Computed values

trigonal Sn2AlCo2 (space group No. 164) by r²SCAN -> average volume per atom 15.8 Å³/atom